monoclinic hafnia (P2_1/c), Co(i) center, charge +3, spin 1, about Ci symmetry, nucleus: O with 3 Hf at 2.07 to 2.08 Å, 3.64 Å from the atom with the most spin, mean of 2 alike
functional: r²SCAN on HSE06 geometries
quadrupolar coupling constant χ of oxygen-17: -0.64 MHz
N↑ − N↓ in the atom's Voronoi cell: 0.007 electrons

alpha-quartz silica, Zn(Si) center, charge -1, spin 1/2, about C2 symmetry, nucleus: O with 1 Si at 1.59 Å and 1 Zn at 1.86 Å, with the most spin, mean of 4 alike
functional: HSE06
remark: the sign means little, as η is near 1
quadrupolar coupling constant χ of oxygen-17: 4.53 MHz
asymmetry parameter η: 0.98